First-principles data

Within WC, the (110) surface of V3Mo (space group Fm-3m) (4.2 Å film) is found to have a N(E) within ~0.2 eV of E$_{F}$ of 1.657 states/eV per atom.